At the hybrid DFT (HSE06) level, a Tc_Si center in α-quartz silicon dioxide (P3221) (charge 0, spin 1/2, about C2 symmetry, nucleus: O with 1 Si at 1.62 Å and 1 Tc at 1.85 Å, 1.85 Å from the atom with the most spin, mean of 2 alike) (remark: the ground state is unsure) shows an isotropic ¹⁷O hyperfine coupling a of -1.30 MHz, an axial ¹⁷O hyperfine coupling b (A∥ = a + 2b) of -9.88 MHz, a quadrupole coupling eQVzz/h of ¹⁷O of -4.28 MHz, a field-gradient asymmetry η of 0.39, a net spin on the atom (in its Voronoi cell) of 0.056 electrons and a net p spin on the atom (in its PAW sphere) of 0.034 electrons.
At the hybrid DFT (HSE06) level, N on O's site next to Zr on Hf's site in HfO2 (Pca21) (charge 0, spin 1/2, on the O site with 3 Hf at a mean 2.10 Å, about C1 symmetry, nucleus: O with 1 Zr at 2.04 Å and 2 Hf at 2.13 to 2.16 Å, 2.68 Å from the atom with the most spin) (remark: the electron may be partly the host's own) shows an isotropic ¹⁷O hyperfine coupling a of -13.5 MHz, an axial ¹⁷O hyperfine coupling b (A∥ = a + 2b) of -7.04 MHz, a quadrupole coupling eQVzz/h of ¹⁷O of 1.74 MHz, a field-gradient asymmetry η of 0.48, a net spin on the atom (in its Voronoi cell) of 0.041 electrons and a net s spin on the atom (in its PAW sphere) of 0.002 electrons.
According to PBEsol on HSE06 geometries, a Pt_Hf center in HZO (Pc) (polar orthorhombic phase, Hf and Zr in alternate (001) planes, charge +1, spin 1/2, about C1 symmetry, nucleus: O with 1 Pt at 2.03 Å, 2 Zr at 2.13 to 2.28 Å and 1 Hf at 2.47 Å, 3.16 Å from the atom with the most spin) has an isotropic ¹⁷O hyperfine coupling a of -6.41 MHz, an axial ¹⁷O hyperfine coupling b (A∥ = a + 2b) of -9.83 MHz, a quadrupole coupling eQVzz/h of ¹⁷O of -6.10 MHz and a net spin on the atom (in its Voronoi cell) of 0.060 electrons.
At the r²SCAN on HSE06 geometries level, the Mg_Al-Zn_Al associate in corundum (aluminium oxide) (charge -1, spin 1/2, about C1 symmetry, nucleus: O with 2 Al at 1.86 to 1.97 Å, 1 Mg at 1.98 Å and 1 Zn at 2.08 Å, with the most spin) (remark: HSE06, which gave the structure, may spread the hole too far; in a test radical the isotropic part was over 25% off the all-electron value) shows an isotropic ¹⁷O hyperfine coupling a of -60.1 MHz and an axial ¹⁷O hyperfine coupling b (A∥ = a + 2b) of -68.4 MHz.
At the DD-PBE0 on HSE06 geometries level, a Ni_Sn center in rutile stannic oxide (P42/mnm) (charge -2, spin 1, about D2h symmetry, nucleus: O with 2 Sn at 1.99 to 2.01 Å and 1 Ni at 2.09 Å, 2.09 Å from the atom with the most spin, mean of 4 alike) shows an isotropic ¹⁷O hyperfine coupling a of -22.5 MHz, an axial ¹⁷O hyperfine coupling b (A∥ = a + 2b) of -3.65 MHz, a quadrupole coupling eQVzz/h of ¹⁷O of 6.16 MHz and a net spin on the atom (in its Voronoi cell) of 0.034 electrons.
According to DD-PBE0 on HSE06 geometries, a Cr_Zr center in m-zirconium oxide (charge +1, spin 1/2, about C1 symmetry, nucleus: O with 1 Cr at 1.62 Å and 2 Zr at 2.43 to 2.58 Å, 1.62 Å from the atom with the most spin) has an isotropic ¹⁷O hyperfine coupling a of 11.3 MHz, an axial ¹⁷O hyperfine coupling b (A∥ = a + 2b) of -7.11 MHz, a quadrupole coupling eQVzz/h of ¹⁷O of 0.98 MHz and a net spin on the atom (in its Voronoi cell) of -0.147 electrons.
According to r²SCAN on HSE06 geometries, a Tc_Ge center in rutile germanium oxide (charge 0, spin 3/2, about D2h symmetry, nucleus: O with 2 Ge at 1.86 to 1.89 Å and 1 Tc at 1.97 Å, 1.97 Å from the atom with the most spin, mean of 4 alike) (remark: in a test radical the isotropic part was over 25% off the all-electron value) has an isotropic ¹⁷O hyperfine coupling a of -2.97 MHz and an axial ¹⁷O hyperfine coupling b (A∥ = a + 2b) of -3.65 MHz.
According to DD-PBE0 on HSE06 geometries, an Ag_Mg center in magnesia (Fm-3m) (charge +2, spin 1/2, about D4h symmetry, nucleus: O with 1 Ag at 2.02 Å and 5 Mg at 2.15 to 2.27 Å, 2.02 Å from the atom with the most spin, mean of 4 alike) has an isotropic ¹⁷O hyperfine coupling a of -9.61 MHz, an axial ¹⁷O hyperfine coupling b (A∥ = a + 2b) of -7.27 MHz, a quadrupole coupling eQVzz/h of ¹⁷O of -8.86 MHz and a net spin on the atom (in its Voronoi cell) of 0.037 electrons.
At the DD-PBE0 on HSE06 geometries level, a Ni_Ti center in anatase titania (charge +1, spin 1/2, about Cs symmetry, nucleus: O with 1 Ni at 1.84 Å and 2 Ti at 1.95 to 1.97 Å, 3.65 Å from the atom with the most spin) (remark: a lower, rearranged state exists) shows an isotropic ¹⁷O hyperfine coupling a of 6.43 MHz, an axial ¹⁷O hyperfine coupling b (A∥ = a + 2b) of 3.03 MHz, a quadrupole coupling eQVzz/h of ¹⁷O of -6.99 MHz and a net spin on the atom (in its Voronoi cell) of -0.015 electrons.
According to hybrid DFT (HSE06), the La_Zr-V_O associate in zircon (ZrSiO4) (charge +2, spin 1/2, about C1 symmetry, nucleus: O with 1 Si at 1.64 Å and 2 Zr at 2.13 to 2.28 Å, 2.7 Å from the atom with the most spin) (remark: the defect's images may have set the spin's place) has an isotropic ¹⁷O hyperfine coupling a of -5.22 MHz, an axial ¹⁷O hyperfine coupling b (A∥ = a + 2b) of -2.37 MHz, a quadrupole coupling eQVzz/h of ¹⁷O of 3.20 MHz, a field-gradient asymmetry η of 0.81, a net spin on the atom (in its Voronoi cell) of 0.012 electrons and a net s spin on the atom (in its PAW sphere) of 0.001 electrons.
At the PBEsol on HSE06 geometries level, the Ge_La-O_i associate in A-type lanthanum(III) oxide (charge +2, spin 1/2, about C1 symmetry, nucleus: O with 1 O at 1.32 Å and 3 La at 2.58 to 3.27 Å, part of the defect and with the most spin) shows an isotropic ¹⁷O hyperfine coupling a of -19.6 MHz, an axial ¹⁷O hyperfine coupling b (A∥ = a + 2b) of -78.1 MHz, a quadrupole coupling eQVzz/h of ¹⁷O of 14.6 MHz and a net spin on the atom (in its Voronoi cell) of 0.451 electrons.
According to DD-PBE0 on HSE06 geometries, the Fe_Ga-Li_i associate in beta-gallia (C2/m) (charge +1, spin 5/2, on the Ga site with 6 O at a mean 2.00 Å, about C1 symmetry, nucleus: O with 3 Ga at 1.86 to 2.11 Å and 1 Fe at 2.05 Å, 2.05 Å from the atom with the most spin) has an isotropic ¹⁷O hyperfine coupling a of -10.1 MHz, an axial ¹⁷O hyperfine coupling b (A∥ = a + 2b) of -2.87 MHz, a quadrupole coupling eQVzz/h of ¹⁷O of -2.67 MHz and a net spin on the atom (in its Voronoi cell) of 0.087 electrons.
According to hybrid DFT (HSE06), the Si_Y-Zr_Y associate in cubic yttrium(III) oxide (charge +1, spin 1/2, on the Y site with 6 O at a mean 2.28 Å and the Y site with 6 O at a mean 2.28 Å, about C1 symmetry, nucleus: O with 1 Si at 1.66 Å, 2 Y at 2.49 to 2.66 Å and 1 Zr at 2.76 Å, 2.76 Å from the atom with the most spin) (remark: this charge is never the stable one) has an isotropic ¹⁷O hyperfine coupling a of -39.2 MHz, an axial ¹⁷O hyperfine coupling b (A∥ = a + 2b) of -2.25 MHz, a quadrupole coupling eQVzz/h of ¹⁷O of -4.10 MHz, a field-gradient asymmetry η of 0.36, a net spin on the atom (in its Voronoi cell) of 0.059 electrons and a net s spin on the atom (in its PAW sphere) of 0.004 electrons.
At the hybrid DFT (HSE06) level, a Sc_Hf center in zircon-type hafnium orthosilicate (charge 0, spin 1/2, about C1 symmetry, nucleus: O with 1 Si at 1.67 Å, 1 Hf at 2.16 Å and 1 Sc at 2.71 Å, with the most spin) (remark: a lower, rearranged state exists) shows an isotropic ¹⁷O hyperfine coupling a of -49.4 MHz, an axial ¹⁷O hyperfine coupling b (A∥ = a + 2b) of -105 MHz, a quadrupole coupling eQVzz/h of ¹⁷O of -11.6 MHz, a field-gradient asymmetry η of 0.69, a net spin on the atom (in its Voronoi cell) of 0.669 electrons and a net s spin on the atom (in its PAW sphere) of 0.011 electrons.
According to DD-PBE0 on HSE06 geometries, the F_O-Mg_Ti associate in antiferrodistortive strontium titanium oxide (charge 0, spin 1/2, on the O site with 4 Sr and 2 Ti at a mean 2.49 Å, about C1 symmetry, nucleus: O with 1 Ti at 2.02 Å, 1 Mg at 2.04 Å and 3 Sr at 2.72 to 2.83 Å, with the most spin) (remark: this charge is never the stable one; some of the distortion may be the host's own) has an isotropic ¹⁷O hyperfine coupling a of -31.3 MHz, an axial ¹⁷O hyperfine coupling b (A∥ = a + 2b) of -100 MHz, a quadrupole coupling eQVzz/h of ¹⁷O of -12.2 MHz and a net spin on the atom (in its Voronoi cell) of 0.669 electrons.